Computed values

formula	case	method	remark	¹⁷O isotropic hyperfine coupling constant [MHz]	¹⁷O hyperfine coupling Axx (smallest-magnitude principal value) [MHz]	¹⁷O hyperfine tensor eigenvalue of second-largest magnitude [MHz]	principal ¹⁷O hyperfine coupling constant of largest magnitude [MHz]
am-InGaZnO4	O atom (neighbours Ga at 1.82 Å (which has 3 O), Ga at 1.96 Å (5 O), In at 2.14 Å (6 O); 3.2 Å from the defect) at an O vacancy (charge +1; the missing O was bonded to 2 In and 1 Ga; nearest metals Ga at 1.9 Å, In at 2.1 Å, In at 3.0 Å, Ga at 3.7 Å and Ga at 3.7 Å)	HSE06 on r2SCAN geometries	not checked against measurements; a learned potential made the glass; it may ionize in a larger cell; this form is never the stable one in HSE06	-39.9	-32.7	-32.9	-54.2
amorphous In-Ga-Zn oxide (In:Ga:Zn = 4:2:3)	O atom (neighbours Ga at 1.86 Å (which has 3 O), In at 2.10 Å (5 O), In at 2.32 Å (5 O), In at 2.54 Å (6 O); 2.24 Å from the defect) at an O vacancy (charge +1; the missing O was bonded to 2 In and 1 Ga; nearest metals Ga at 1.7 Å, In at 2.0 Å, In at 2.1 Å, In at 3.1 Å and Ga at 3.2 Å)	HSE06 on r2SCAN geometries	not checked against measurements; a learned potential made the glass; this form is never the stable one in HSE06	-72.6	-62.8	-63.5	-91.5
a-InGaZnO (In:Ga:Zn = 2:1:3)	O atom (neighbours Ga at 1.84 Å (which has 3 O), Zn at 2.00 Å (4 O), In at 2.40 Å (5 O), In at 2.46 Å (6 O); 2.54 Å from the defect) at an O vacancy (charge +1; the missing O was bonded to 1 Ga and 3 Zn; nearest metals Ga at 1.8 Å, Zn at 1.9 Å, Zn at 2.4 Å, Zn at 2.4 Å and Zn at 3.3 Å)	LAK on r2SCAN geometries	not checked against measurements; a learned potential made the glass; it may ionize in a larger cell; this form is never the stable one in HSE06	-39.0	-28.8	-28.9	-59.3